When W on Ni's site in Ni3Si in Pm-3m is calculated with PBEsol on r2SCAN geometries (remark: not checked against measurements), the solution energy of W relative to bulk W and bulk Ni is 1.87 eV.
When an N atom (bonded to 4 Ga at 1.88 to 1.98 Å; 3.2 Å from the defect's centre; 1.6 Å into the GaN from the interface at the Ga face (0001) of GaN) at an N vacancy with added F (charge +2; 1.6 Å into the GaN from the interface at the Ga face (0001) of GaN) in a stack of coherent epitaxial film of Al₀.₂₅Ga₀.₇₅N on the (0001) surface of GaN is calculated with HSE06 ΔSCF (remark: atoms' shifts narrowly missed their lab check; one small model of the interface; the alloy is an ordered stand-in), the N 1s core-level shift relative to the same atom in the defect-free structure is 0.92 eV.
We ran DFT (r2SCAN) on vacancy-compensated Hf-doped zinc-blende ZnO (Hf on 2.08% and vacancies on 2.08% of cation sites) (zero stress, one Zn₄₆HfO₄₈ special quasirandom structure (SQS)) (remark: not checked against measurements) and found that its unit-cell edge length a is 4.563 Å.
When N at an O vacancy near the interface of amorphous Al₂O₃ with SnO(001) (2.7 angstroms inside the SnO from interface 1) is calculated with r2SCAN+rVV10 (remark: one site in one model; includes a wider rearrangement of the stack; a lower state of another sort isn't counted; not checked against measurements), the E_bind(N) (relative to the isolated atom, ε_F at the VBM of SnO, positive if exothermic) is 4.36 eV, the binding energy relative to an isolated N atom with the Fermi level at midgap of SnO (positive = bound) is 4.36 eV and the energy released on binding a free N atom with the Fermi level at the bottom of the SnO conduction band is 4.36 eV.
When a La atom occupying a Zr lattice site neighboring a H interstitial in zircon (ZrSiO₄) (charge -1, spin 1/2, about C1 symmetry, nucleus: Zr with 8 O at 2.15 to 2.36 Å, with the most spin) is calculated with PBEsol on HSE06 geometries (remark: not checked against measurements; this charge is never the stable one), the ⁹¹Zr nuclear quadrupole coupling constant (NQCC) is -38.0 MHz.
When the gas-phase insertion Pt(CH3)3Cp + SiHCl → Pt(SiHClCH3)(CH3)2Cp is calculated with transition-state theory with Eckart tunneling on ωB97M-V//ωB97X-D3(BJ) (remark: this method missed its lab check on rates; may be far slower at low pressure; another path may be far faster), the log₁₀ reaction probability per collision (100 °C, high-pressure limit) is -10.6, the log₁₀ reaction probability per collision (200 °C, high-pressure limit) is -9.8, the log₁₀ reaction probability per collision (300 °C, high-pressure limit) is -9.2 and the log₁₀ reaction probability per collision (400 °C, high-pressure limit) is -8.7.
When a Pb atom occupying an In lattice site in GaInZnO₄ in No. 160 (ordered model, q = +1, n_def = 1×10²⁰ cm⁻³, without phonon-carrier scattering) is calculated with PBEsol (partly with r2SCAN force constants) + T-matrix and Boltzmann transport (remark: the same calculation in r2SCAN missed its lab check on dopants that give free carriers; the real, disordered material conducts heat much less well), the average defect scattering rate of 0.5 THz phonons from mass contrast alone is 0.012 ns⁻¹, the average defect scattering rate of 1 THz phonons from mass contrast alone is 0.22 ns⁻¹, the average defect scattering rate of 1.5 THz phonons from mass contrast alone is 1.6 ns⁻¹, the average defect scattering rate of 2 THz phonons from mass contrast alone is 31 ns⁻¹, the average defect scattering rate of 3 THz phonons from mass contrast alone is 25 ns⁻¹ and the average defect scattering rate of 4 THz phonons from mass contrast alone is 26 ns⁻¹.
When PCH₃(ads) → CH₃(ads) + P(ads) on the Cu(111) surface is calculated with harmonic transition-state theory on rev-vdW-DF2 (remark: this method missed its lab check on barriers), the log10 of the rate constant of the forward reaction in s⁻¹ at 200 °C is -0.3, the log10 of the rate constant of the forward reaction in s⁻¹ at 300 °C is 2.0, the log10 of the rate constant of the forward reaction in s⁻¹ at 400 °C is 3.6 and the log10 k_b (s⁻¹ per site, unit coverages) at 300 °C is 7.7.